When AsNb4P3 [P1] is calculated with DFT-PBEsol (remark: doubtful: it includes the strain energy of another functional's geometry), the enthalpy of mixing ΔH_mix from the I41md end members NbP and NbAs is 11.17 meV atom⁻¹.